Co2P2O7 in P-1 / r²SCAN+U / total magnetic moment per atom 0.00 μB/atom
Sr2ZnBiAs in P21/m, at 300 kelvin / r²SCAN+rVV10 / phonon thermal conductivity in the a direction inside one 100 nm grain 0.69 W m⁻¹ K⁻¹ / lattice thermal conductivity κ_L of an individual 100 nm crystallite along the b axis 1.7 W m⁻¹ K⁻¹ / single-grain lattice thermal conductivity κ_l (c axis, 100 nm grain) 0.68 W m⁻¹ K⁻¹